WMoSe4 (Pmma) by r2SCAN+D4 with independent particles and r2SCAN+D4's gap, where absorption reaches 1 per μm (remark: by direct transitions alone, 0.45 eV above the indirect gap) -> optical absorption edge taken at α = 1 μm⁻¹ 1.49 eV
Sn₂TaMoS₄ (P6̄m2) by DFT (r2SCAN) -> width of the photon-energy interval showing hyperbolic behaviour 0.42 eV, chroma C* 8, lightness in CIE L*a*b* colour space 70, a* -7, colour coordinate b* -4, solar absorptance α_s (flat surface) 47 %
SrSc2Po4 (P2/c) by r2SCAN+rVV10, averaged at 300 K -> average hole effective mass 0.31 m_e
Cs₂NaGaP₂ (Ibam) by r2SCAN+rVV10 -> magnetization M 0.00 μ_B/atom